DFT results

compound, space group, method, V/N [Å³/atom]
Sn₃GeTe₄, R3m, LDA, 29.2